Within r2SCAN+rVV10, the reaction Hf(NMe2)4 → C8H23HfN4* + H* (by C-H scission; Hf(NMe2)4 = tetrakis(dimethylamido)hafnium) at a full inhibitor layer of imidazole (bound by imidazole → C3H3N2* + ½ H2; 6.1 per nm²), less one molecule per cell, on W (110), bare (1.48 nm² of surface per supercell) (remark: not checked against measurements; the inhibitors move aside, over an unknown barrier) is found to have a transition-state level, with the zero of energy at the separated reactants of 0.56 eV, an energy barrier with respect to the adsorbed state of 1.77 eV and a shift of the transition-state energy by the inhibitor, inhibited less uninhibited surface, each at its best site of 4.18 eV.
The reaction O-H* + NiCp2 → O-Ni(C5H5)* + CpH (NiCp2 = bis(cyclopentadienyl)nickel) at a full inhibitor layer of (dimethylamino)trimethylsilane (bound by SiMe3(NMe2) + H* → SiC3H9* + C2H7N; 2.8 per nm²), less one molecule per cell, on amorphous SiO2 film surface with an areal OH density of 4.1/nm² (1.45 nm² of surface per supercell) was studied in optB88-vdW//r2SCAN+rVV10 (remark: not checked against measurements; one patch of a glass that a learned potential made; the slab has a lower form), where its transition-state level, with the zero of energy at the separated reactants equals 0.38 eV, its energy barrier with respect to the adsorbed state equals 1.29 eV, its shift of the transition-state energy by the inhibitor, inhibited less uninhibited surface, each at its best site equals 0.39 eV, its reaction energy from the separated reactants to the adsorbed products equals -0.71 eV and its reaction energy between isolated reactants and isolated products equals 0.48 eV.
The reaction O-H* + HfCp(NMe2)3 → O-Hf(C5H5)(NMe2)2* + HNMe2 (HfCp(NMe2)3 = (cyclopentadienyl)tris(dimethylamido)hafnium) at a full inhibitor layer of 1-octanethiol (bound by OctSH + OH* → C8H17S* + H2O; 4.2 per nm²) on amorphous HfO2 film surface with an areal OH density of 6.7/nm² (1.19 nm² of surface per supercell) was studied in HSE06-D3(BJ)//r2SCAN+rVV10 (remark: not checked against measurements; from a constrained structure, not a true saddle; one patch of a glass that a learned potential made), where its transition-state level, with the zero of energy at the separated reactants equals 11.78 eV, its energy barrier with respect to the adsorbed state equals 12.44 eV and its shift of the transition-state energy by the inhibitor, inhibited less uninhibited surface, each at its best site equals 13.53 eV.
Within r2SCAN+rVV10, the reaction Mo(CO)6 → Mo(CO)5* + CO* at a full inhibitor layer of trimethoxy(phenyl)silane (bound by SiPh(OMe)3 → SiC8H11O2* + CH3O*; 1.1 per nm²) on clean TiN(100) (1.78 nm² of surface per supercell) (remark: not checked against measurements; from a constrained structure, not a true saddle) is found to have a transition-state level, with the zero of energy at the separated reactants of -1.38 eV and a shift of the transition-state energy by the inhibitor, inhibited less uninhibited surface, each at its best site of -0.29 eV.
The reaction HfCp(NMe2)3 → C11H22HfN3* + H* (by C-H scission; HfCp(NMe2)3 = (cyclopentadienyl)tris(dimethylamido)hafnium) at a full inhibitor layer of octylphosphonic acid (bound by OctPO3H2 → PC8H18O3* + ½ H2; 5.7 per nm²), less one molecule per cell, on Ru (0001), bare (1.57 nm² of surface per supercell) was studied in r2SCAN+rVV10 (remark: not checked against measurements; from a constrained structure, not a true saddle; the inhibitors move aside, over an unknown barrier; the reference layer relaxed to a lower form), where its transition-state level, with the zero of energy at the separated reactants equals 6.05 eV, its energy barrier with respect to the adsorbed state equals 6.80 eV and its shift of the transition-state energy by the inhibitor, inhibited less uninhibited surface, each at its best site equals 9.11 eV.